Calculated properties

Task: estimate the r2SCAN meta-GGA result for trigonal lithium potassium sulfate.
Answer: energy offset between the first and second valence bands 0.00 eV

Q: What does r2SCAN meta-GGA give for Rh3Ge2 [Cmcm, #63]?
A: The interband ε2 averaged over 800–2500 nm is 35.

Q: What does r2SCAN+rVV10 give for C19H6F6O6 [P21, #4]?
A: The shortest C–H distance is 1.08 angstrom, the shortest C–O distance is 1.19 angstrom, the shortest C–F distance is 1.34 angstrom and the C–C nearest-neighbor distance is 1.37 angstrom.

Q: What does r2SCAN+U+rVV10 give for MnGeI4 [C2/m, #12]?
A: The V/N is 35 A^3/atom.